Relaxed structures from a DFT study of Al on Ge's site next to P on Ge's site in Ge (Fd-3m); at the measured lattice

They can include metastable forms, forms that only their symmetry keeps from distorting, and reference structures, such as a clean host or a free molecule. Many lattices were held, and may come from another functional. Learned potentials proposed many of the starting structures, and made any amorphous part.

A supercell with the defect (1 Al, 62 Ge and 1 P atoms), relaxed in r2SCAN:
64
Lattice="-11.3141 0.0001 0 -0.0001 11.3155 0 0 0 -11.3156" pbc="T T T"
Ge -10.608 0.724 -10.606
Ge -4.953 0.677 -10.616
Ge -7.779 3.537 -10.61
Ge -2.105 3.535 -10.606
Ge -10.606 6.365 -10.61
Ge -4.949 6.36 -10.605
Ge -7.784 9.195 -10.605
Ge -2.152 9.191 -10.616
Ge -6.358 2.126 -9.202
Ge -0.713 2.116 -9.18
Ge -3.542 4.946 -9.201
Ge -9.191 4.953 -9.193
Ge -6.363 7.781 -9.192
Ge -0.703 7.786 -9.202
Ge -9.197 10.602 -9.201
Ge -3.539 10.605 -9.18
Ge -7.783 0.699 -7.779
Ge -2.128 0.701 -7.762
Ge -10.61 3.534 -7.778
Ge -4.948 3.542 -7.786
Ge -7.778 6.366 -7.778
Ge -2.13 6.361 -7.779
Ge -10.602 9.196 -7.786
Ge -4.954 9.19 -7.764
Ge -9.203 2.123 -6.357
Ge -3.57 2.115 -6.369
Ge -0.706 4.94 -6.357
Ge -6.363 4.954 -6.367
Ge -9.19 7.781 -6.367
Ge -3.518 7.793 -6.352
Ge -6.351 10.627 -6.352
Ge -0.714 10.574 -6.369
Ge -7.787 3.543 -4.952
Ge -10.6 6.356 -4.952
Ge -4.952 6.374 -4.953
Ge -7.769 9.192 -4.953
Ge -10.625 0.676 -4.946
Ge -4.935 0.707 -4.919
Ge -2.153 3.518 -4.946
Ge -2.122 9.209 -4.919
Ge -6.371 2.127 -3.563
Ge -0.702 7.773 -3.563
Ge -0.718 2.111 -3.507
Ge -9.191 4.952 -3.54
Ge -3.532 4.966 -3.538
Ge -6.348 7.796 -3.523
Ge -9.177 10.612 -3.538
Al -3.478 10.666 -3.493
Ge -7.765 0.709 -2.121
P -2.092 0.737 -2.084
Ge -10.604 3.539 -2.109
Ge -4.943 3.525 -2.15
Ge -7.774 6.37 -2.126
Ge -2.12 6.379 -2.121
Ge -10.618 9.201 -2.149
Ge -4.923 9.221 -2.13
Ge -9.184 2.121 -0.711
Ge -3.514 2.112 -0.711
Ge -6.354 4.943 -0.707
Ge -0.708 4.96 -0.711
Ge -9.201 7.79 -0.707
Ge -3.565 7.775 -0.713
Ge -6.369 10.58 -0.713
Ge -0.717 10.63 -0.711

A supercell with the defect (1 Al, 62 Ge and 1 P atoms), relaxed in HSE06:
64
Lattice="-11.3141 0.0001 0 -0.0001 11.3155 0 0 0 -11.3156" pbc="T T T"
Ge -10.609 0.724 -10.606
Ge -4.952 0.677 -10.617
Ge -7.778 3.537 -10.609
Ge -2.105 3.535 -10.606
Ge -10.607 6.365 -10.609
Ge -4.949 6.36 -10.604
Ge -7.784 9.195 -10.604
Ge -2.152 9.192 -10.617
Ge -6.357 2.126 -9.203
Ge -0.712 2.117 -9.18
Ge -3.541 4.946 -9.201
Ge -9.191 4.953 -9.193
Ge -6.363 7.781 -9.193
Ge -0.703 7.787 -9.203
Ge -9.198 10.603 -9.201
Ge -3.539 10.605 -9.181
Ge -7.783 0.699 -7.779
Ge -2.128 0.701 -7.762
Ge -10.609 3.534 -7.778
Ge -4.949 3.541 -7.786
Ge -7.778 6.366 -7.778
Ge -2.13 6.361 -7.779
Ge -10.602 9.195 -7.786
Ge -4.955 9.189 -7.764
Ge -9.203 2.123 -6.357
Ge -3.568 2.116 -6.37
Ge -0.706 4.94 -6.357
Ge -6.363 4.954 -6.367
Ge -9.19 7.782 -6.367
Ge -3.518 7.793 -6.352
Ge -6.351 10.627 -6.352
Ge -0.713 10.576 -6.37
Ge -7.788 3.543 -4.951
Ge -10.601 6.356 -4.951
Ge -4.953 6.374 -4.953
Ge -7.77 9.191 -4.952
Ge -10.626 0.676 -4.945
Ge -4.936 0.709 -4.92
Ge -2.153 3.518 -4.945
Ge -2.121 9.208 -4.92
Ge -6.372 2.127 -3.562
Ge -0.702 7.772 -3.562
Ge -0.719 2.11 -3.506
Ge -9.192 4.952 -3.54
Ge -3.533 4.966 -3.538
Ge -6.349 7.795 -3.524
Ge -9.178 10.612 -3.538
Al -3.478 10.667 -3.492
Ge -7.766 0.708 -2.121
P -2.09 0.739 -2.083
Ge -10.605 3.538 -2.109
Ge -4.943 3.524 -2.149
Ge -7.775 6.369 -2.125
Ge -2.121 6.378 -2.121
Ge -10.62 9.202 -2.149
Ge -4.925 9.219 -2.127
Ge -9.183 2.121 -0.711
Ge -3.511 2.11 -0.713
Ge -6.353 4.943 -0.708
Ge -0.708 4.96 -0.711
Ge -9.201 7.791 -0.708
Ge -3.564 7.774 -0.713
Ge -6.37 10.581 -0.713
Ge -0.719 10.633 -0.713

A supercell with the defect (1 Al, 62 Ge and 1 P atoms), relaxed in PBEsol:
64
Lattice="-11.3141 0.0001 0 -0.0001 11.3155 0 0 0 -11.3156" pbc="T T T"
Ge -10.608 0.724 -10.605
Ge -4.954 0.676 -10.616
Ge -7.78 3.537 -10.61
Ge -2.105 3.535 -10.605
Ge -10.606 6.364 -10.61
Ge -4.949 6.36 -10.605
Ge -7.784 9.195 -10.605
Ge -2.154 9.19 -10.617
Ge -6.357 2.127 -9.203
Ge -0.714 2.116 -9.179
Ge -3.542 4.947 -9.201
Ge -9.191 4.953 -9.193
Ge -6.364 7.78 -9.193
Ge -0.703 7.787 -9.203
Ge -9.197 10.602 -9.201
Ge -3.539 10.606 -9.18
Ge -7.784 0.698 -7.779
Ge -2.128 0.701 -7.76
Ge -10.61 3.533 -7.779
Ge -4.948 3.542 -7.787
Ge -7.778 6.366 -7.777
Ge -2.131 6.36 -7.779
Ge -10.602 9.196 -7.787
Ge -4.955 9.189 -7.764
Ge -9.204 2.123 -6.357
Ge -3.572 2.115 -6.369
Ge -0.707 4.939 -6.357
Ge -6.362 4.953 -6.367
Ge -9.191 7.782 -6.367
Ge -3.518 7.793 -6.352
Ge -6.351 10.626 -6.352
Ge -0.714 10.573 -6.369
Ge -7.789 3.543 -4.952
Ge -10.6 6.354 -4.952
Ge -4.953 6.373 -4.953
Ge -7.771 9.191 -4.953
Ge -10.627 0.674 -4.945
Ge -4.937 0.706 -4.917
Ge -2.155 3.516 -4.945
Ge -2.123 9.207 -4.917
Ge -6.372 2.129 -3.564
Ge -0.7 7.772 -3.564
Ge -0.719 2.11 -3.506
Ge -9.19 4.954 -3.539
Ge -3.531 4.969 -3.538
Ge -6.348 7.796 -3.525
Ge -9.175 10.614 -3.538
Al -3.472 10.672 -3.49
Ge -4.942 3.525 -2.151
Ge -10.619 9.202 -2.151
Ge -7.764 0.71 -2.12
P -2.089 0.74 -2.08
Ge -10.604 3.539 -2.11
Ge -7.773 6.371 -2.125
Ge -2.119 6.38 -2.12
Ge -4.924 9.221 -2.132
Ge -9.184 2.121 -0.712
Ge -3.514 2.113 -0.711
Ge -6.352 4.942 -0.708
Ge -0.708 4.96 -0.712
Ge -9.202 7.792 -0.708
Ge -3.566 7.775 -0.714
Ge -6.369 10.578 -0.714
Ge -0.716 10.63 -0.711

A supercell with the defect (1 Al, 62 Ge and 1 P atoms), relaxed in RPBE:
64
Lattice="-11.3141 0.0001 0 -0.0001 11.3155 0 0 0 -11.3156" pbc="T T T"
Ge -10.609 0.724 -10.607
Ge -4.954 0.675 -10.617
Ge -7.78 3.537 -10.611
Ge -2.105 3.534 -10.607
Ge -10.606 6.364 -10.611
Ge -4.95 6.36 -10.605
Ge -7.784 9.194 -10.605
Ge -2.154 9.19 -10.618
Ge -6.358 2.126 -9.204
Ge -0.714 2.115 -9.179
Ge -3.54 4.947 -9.201
Ge -9.191 4.953 -9.193
Ge -6.364 7.78 -9.193
Ge -0.704 7.786 -9.204
Ge -9.196 10.604 -9.201
Ge -3.539 10.605 -9.179
Ge -7.782 0.7 -7.777
Ge -2.128 0.701 -7.759
Ge -10.61 3.533 -7.779
Ge -4.949 3.541 -7.787
Ge -7.778 6.366 -7.778
Ge -2.129 6.362 -7.777
Ge -10.602 9.195 -7.787
Ge -4.955 9.189 -7.763
Ge -9.206 2.121 -6.356
Ge -3.574 2.112 -6.368
Ge -0.708 4.938 -6.356
Ge -6.363 4.952 -6.367
Ge -9.191 7.781 -6.367
Ge -0.717 10.57 -6.368
Ge -3.517 7.796 -6.349
Ge -6.348 10.627 -6.349
Ge -7.789 3.543 -4.953
Ge -10.601 6.355 -4.953
Ge -4.953 6.374 -4.954
Ge -7.77 9.191 -4.954
Ge -10.628 0.673 -4.946
Ge -4.93 0.7 -4.909
Ge -2.156 3.515 -4.946
Ge -2.129 9.214 -4.91
Ge -6.371 2.126 -3.564
Ge -0.703 7.773 -3.564
Ge -0.721 2.108 -3.507
Ge -9.189 4.954 -3.538
Ge -3.531 4.968 -3.538
Ge -6.345 7.799 -3.525
Ge -9.175 10.614 -3.538
Al -3.465 10.679 -3.484
Ge -4.942 3.524 -2.151
Ge -10.619 9.202 -2.151
Ge -7.763 0.71 -2.12
P -2.09 0.739 -2.082
Ge -10.605 3.538 -2.111
Ge -7.771 6.373 -2.125
Ge -2.119 6.38 -2.12
Ge -4.915 9.23 -2.14
Ge -9.185 2.121 -0.712
Ge -3.514 2.11 -0.712
Ge -6.353 4.941 -0.709
Ge -0.709 4.959 -0.712
Ge -9.203 7.791 -0.709
Ge -3.567 7.776 -0.716
Ge -6.368 10.577 -0.716
Ge -0.719 10.63 -0.712
